Simulation summary

With DD-RSH-CAM, we obtain for a titanium atom occupying an aluminum lattice site (Ti_Al) in zinc-blende AlP a (0/1+) CTL above the VBM of 0.93 eV, a (0/1+) CTL below the CBM of 1.58 eV, a (1-/0) CTL above the VBM of 2.23 eV and a (1-/0) CTL below the CBM of 0.28 eV.
Calculations on Sr4SnP [P4/mmm] with r2SCAN meta-GGA yield an atomic volume of 37.1 Å^3/atom.
Calculations on monoclinic Rb5UO6 [C2/m, monoclinic] with r2SCAN meta-GGA yield a magnetic moment per atom of 0.00 Bohr magnetons per atom.
With r2SCAN meta-GGA, we obtain for trigonal TlMnAs3S6 [P31c, trigonal] a u_rms,∥c(S, 298 K) of 0.118 Å and an rms vibrational amplitude of sulfur in a direction perpendicular to c at 298 K of 0.158 Å.
Calculations on Li3Co2Fe2O8 [P-1] with HSE06 hybrid DFT yield a max. abs. magnetic moment per Fe atom (within atomic spheres) of 4.03 Bohr magnetons, a max. abs. magnetic moment per Co atom (within atomic spheres) of 1.04 Bohr magnetons and a max. abs. magnetic moment per O atom (within atomic spheres) of 0.21 Bohr magnetons.
Calculations on the 197Au Mössbauer spectrum of SrCaAu4 [Immm] with r2SCAN meta-GGA yield an Au quadrupole splitting of 2.52 mm/s, an EFG tensor eigenvalue V_zz for Au of 23.4 ×10²¹ V/m² and an electric field gradient asymmetry η at the gold nucleus of 0.27.
With r2SCAN meta-GGA, we obtain for 197Au Mössbauer spectroscopy of tetragonal Ca3Au2Ga [P4/mmm, tetragonal] an Au quadrupole splitting of -0.33 mm/s, an EFG tensor eigenvalue V_zz for Au of -3.09 ×10²¹ V/m² and an electric field gradient asymmetry η at the gold nucleus of 0.00.
Calculations on a vacancy of O next to a vacancy of O in α-quartz GeO2 [P3121] with HSE06 hybrid DFT yield an E_b for Fermi energy at the conduction band edge (positive = bound) of 0.46 eV.